Simulation summary

Task: estimate the rev-vdW-DF2 result for the reaction Ir(EtCp)(CO)2* → Ir(cyclo[C(CHCH3)CHCHCHCH])(CO)2* + H* on Ir(111) (remark: this method puts whole depositions too far uphill).
Answer: reaction energy (each species adsorbed separately) -0.65 eV

Q: What does r2SCAN+rVV10 give for the reaction C2H4(g) → C2H4* (addition to dangling bonds; one C atom bonds to each site) at the two atoms of one dimer (bare Ge and bare Ge) on Si(001)-(2×1) with all other surface sites capped by Cl (2.36 nm² slab cell)?
A: The C-Ge distance at the transition state (a bond that the reaction forms, shorter of two) is 2.16 Å, the C-Ge distance at the transition state (a bond that the reaction forms, longer of two) is 2.86 Å and the lower bound on the transition state's imaginary frequency is 150 cm-1.

Q: What does RPBE give for ScGe2 (Cmcm) (remark: not checked against measurements)?
A: The Fermi surface area summed over both spins is 23.6 Å⁻², the mean Fermi velocity is 7.72 ×10⁵ m/s and the density of states at the Fermi level is 0.401 states/(eV atom).

Q: What does rev-vdW-DF2//r2SCAN+rVV10 give for the reaction O-H* + O-Hf(C5H5)(NMe2)2* → (O)2Hf(C5H5)(NMe2)* + HNMe2 (later ligand exchange; following O-H* + HfCp(NMe2)3 → O-Hf(C5H5)(NMe2)2* + HNMe2; the grafted Hf is bonded to two O and one OH of the surface) on hydroxylated m-HfO2(001), OH_br density = 7.6 nm⁻² (br = bridging) (1.06 nm² slab cell) (remark: not checked against measurements)?
A: The reaction energy (to the separated products) is 0.00 eV, the reaction energy (to the separated products, at the best site found) is -0.11 eV, the reaction energy (to the adsorbed products, before desorption) is -1.19 eV and the desorption energy of the gaseous product is 1.19 eV.

Task: estimate the optB88-vdW//rev-vdW-DF2 result for the reaction cyclo[C(CHCH)CCHCHCHCH]* + O* → cyclo[C(CHCH)CCCHCHCH]* + OH* on Mo(321) (remark: not checked against measurements).
Answer: reaction energy (each species adsorbed separately) -0.21 eV

Q: What does r2SCAN+rVV10 give for P21/c-phase ZrO2 with 3.12% of cation sites Ga, 3.12% of cation sites Sc and 1.56% of O sites vacant to compensate charge (unstressed, disorder represented by a single Zr30GaScO63 quasirandom cell) (remark: not checked against measurements)?
A: The Hill bulk modulus is 179 GPa and the Hill shear modulus is 91 GPa.

Q: What does ωB97M-V//r2SCAN+rVV10 give for NF3 on the unpassivated (111) face of bixbyite-phase In2O3 (molecular adsorption, coverage 0.56 nm⁻²) (remark: not checked against measurements; at best metastable, as a reacted form is lower in r2SCAN+rVV10)?
A: The adsorption energy (negative if bound) is -0.42 eV.

Task: estimate the r2SCAN+rVV10 result for the etch step (*Si)SnF3 + F2(g) → *SiF + SnF4(g) (F2 breaking the last Sn-Si back bond; once the site has reacted with 2 F2; Sn in place of the reacting Si atom) on (2×1)-reconstructed Si(100) surface with each dimer atom capped by a single F (periodic slab with a lateral area of 1.18 nm²) (remark: not checked against measurements; may include the relief of strain in an etched pit).
Answer: reaction energy (from the separated reactants to the separated products) -5.51 eV

Q: What does rev-vdW-DF2 give for an atomic I overlayer on the Al-terminated γ-TiAl(110) surface (simulation cell of 1.37 nm² in the surface plane) (remark: may be far too high, as forms that rebuild the surface were set aside)?
A: The work function (8.8 per nm²) is 5.25 eV and the mean Bader charge per adsorbate (8.8 per nm²) is -0.62 e.

Task: estimate the PBE0-D3(BJ) on r2SCAN+rVV10 geometries result for the reaction Si-H + HF → Si-F + H2 of one molecule with one Si-H bond in hydrogenated amorphous SiCN with 21 atomic percent hydrogen (simulated as Si46N32C26H28) (at one 1.49 Å bond picked as typical, with the attacked Si bonded to H at 1.49, N at 1.81, C at 1.94 and C at 2.13 Å, and the leaving H to 1 Si) (remark: the same calculation in r2SCAN+rVV10 missed its lab check on reaction energies; the glass is a bond-switching model; this glass's gap and easiest reactions may be those of defects).
Answer: reaction energy (from the free gas and the empty glass, with the by-product removed to the gas, negative if favourable) -1.28 eV

Q: What does r²SCAN give for a freestanding (101) thin film (t = 0.75 nm) of Al2Cu (I4/mcm) (atomic layers: 12, termination: Al on Cu (both surfaces), as-cut outer layer spacing: 0.34 Å, adsorbate: H (ordered, top surface, 4.3 atoms/nm²), temperature: 300 K, current direction: [1-1-1], projection: atomic spheres)?
A: The share of the ballistic conductance (on the adsorbed H) is 1.0 %, the share of the ballistic conductance (layer 1 from the top, Al) is 4.4 %, the share of the ballistic conductance (layer 2 from the top, Cu) is 11.5 %, the share of the ballistic conductance (layer 3 from the top, Al) is 5.4 %, the share of the ballistic conductance (layer 4 from the top, Al) is 4.7 % and the share of the ballistic conductance (layer 5 from the top, Cu) is 13.1 %.

Task: estimate the HSE06 on r2SCAN geometries result for an In atom (bonded to 5 O; 3.50 Å from the defect) at interstitial H (charge +1; as a hydroxyl; nearest metals Zn at 2.5 Å, Zn at 2.5 Å, In at 2.8 Å, Zn at 3.4 Å and In at 3.5 Å) in amorphous InGaZnO4 of low density (5.53 g/cm³) (remark: such values missed their lab check, which had only other elements; a learned potential made the glass; the sign means little, as η is near 1).
Answer: quadrupole coupling C_Q of ¹¹⁵In -242 MHz